{"compound": "fergusonite YNbO4", "space_group": "C2/c", "system": "neutral Y-on-Nb antisite, 24-atom cell", "method": "optB86b-vdW", "calculated largest energy gap near the Fermi level [eV]": 3.140, "calculated energy of the lowest unoccupied state relative to the highest occupied state [eV]": 0.262, "experiment": "undoped YNbO4 (C2/c): optical gap 4.3 eV (luminescence excitation spectrum)"}
{"compound": "CuZn2As2O8", "space_group": "P-1", "system": "(001) surface, 18.8 Å film", "method": "PBEsol0", "calculated band gap E_g [eV]": 4.5}